Computed values

BaSnS2 [P21/c, monoclinic] by DFT-HSE06 => HSE06 conduction-band complexity factor 1.5, HSE06 electron effective mass along the lightest direction 0.31 m₀, HSE06 electron effective mass along the heaviest direction 1.53 m₀, HSE06 minimum direct CB1–CB2 splitting near the CBM 0.38 eV, assured N_v*K* for electrons (HSE06) 1.5, assured electron density-of-states effective mass (HSE06) 0.82 m₀
gallium sesquitelluride [Cc, monoclinic] by DFT-HSE06 => HSE06 conduction-band complexity factor 2.7, HSE06 electron effective mass along the lightest direction 0.19 m₀, HSE06 electron effective mass along the heaviest direction 0.75 m₀, HSE06 minimum direct CB1–CB2 splitting near the CBM 0.06 eV, assured N_v*K* for electrons (HSE06) 2.7, assured electron density-of-states effective mass (HSE06) 0.63 m₀
YMoO3 [Pnma, orthorhombic] by DFT-HSE06 (remark: without spin-orbit coupling) => HSE06 conduction-band complexity factor 0.9, HSE06 electron effective mass along the lightest direction 0.95 m₀, HSE06 electron effective mass along the heaviest direction 1.47 m₀, HSE06 minimum direct CB1–CB2 splitting near the CBM 0.31 eV, assured N_v*K* for electrons (HSE06) 0.9, assured electron density-of-states effective mass (HSE06) 1.11 m₀
K2Zn3SiAs4 [C222, orthorhombic] by DFT-HSE06 => HSE06 conduction-band complexity factor 1.5, HSE06 electron effective mass along the lightest direction 0.18 m₀, HSE06 electron effective mass along the heaviest direction 1.59 m₀, HSE06 minimum direct CB1–CB2 splitting near the CBM 0.95 eV, assured N_v*K* for electrons (HSE06) 1.46, assured electron density-of-states effective mass (HSE06) 0.34 m₀
Ga5As3Se3 [Pmm2, orthorhombic] by DFT-HSE06 => HSE06 conduction-band complexity factor 0.9, HSE06 electron effective mass along the lightest direction 0.11 m₀, HSE06 electron effective mass along the heaviest direction 0.14 m₀, HSE06 minimum direct CB1–CB2 splitting near the CBM 0.64 eV, assured N_v*K* for electrons (HSE06) 0.9, assured electron density-of-states effective mass (HSE06) 0.12 m₀
CuAl3Sb2Te2 [P-4m2, tetragonal] by DFT-HSE06 => HSE06 conduction-band complexity factor 2.3, HSE06 electron effective mass along the lightest direction 0.23 m₀, HSE06 electron effective mass along the heaviest direction 0.33 m₀, HSE06 minimum direct CB1–CB2 splitting near the CBM 0.05 eV, assured N_v*K* for electrons (HSE06) 1.4, assured electron density-of-states effective mass (HSE06) 0.39 m₀
chalcopyrite zinc silicon diarsenide by DFT-HSE06 => HSE06 conduction-band complexity factor 1.9, HSE06 electron effective mass along the lightest direction 0.29 m₀, HSE06 electron effective mass along the heaviest direction 0.58 m₀, HSE06 minimum direct CB1–CB2 splitting near the CBM 0.17 eV, assured N_v*K* for electrons (HSE06) 1.3, assured electron density-of-states effective mass (HSE06) 0.43 m₀
BaAu2SnS4 [C2221] by DFT-HSE06 => HSE06 conduction-band complexity factor 1, HSE06 electron effective mass along the lightest direction 0.35 m₀, HSE06 electron effective mass along the heaviest direction 0.57 m₀, HSE06 minimum direct CB1–CB2 splitting near the CBM 0.65 eV, assured N_v*K* for electrons (HSE06) 1, assured electron density-of-states effective mass (HSE06) 0.40 m₀
ErSiO [R-3m] by DFT-HSE06 (remark: without spin-orbit coupling) => HSE06 conduction-band complexity factor 5.4, HSE06 electron effective mass along the lightest direction 0.77 m₀, HSE06 electron effective mass along the heaviest direction 1.78 m₀, HSE06 minimum direct CB1–CB2 splitting near the CBM 0.57 eV, assured N_v*K* for electrons (HSE06) 4.7, assured electron density-of-states effective mass (HSE06) 1.58 m₀
defect chalcopyrite CdAl2Se4 [I-4] by DFT-HSE06 => HSE06 conduction-band complexity factor 1, HSE06 electron effective mass along the lightest direction 0.19 m₀, HSE06 electron effective mass along the heaviest direction 0.32 m₀, HSE06 minimum direct CB1–CB2 splitting near the CBM 0.77 eV, assured N_v*K* for electrons (HSE06) 1, assured electron density-of-states effective mass (HSE06) 0.22 m₀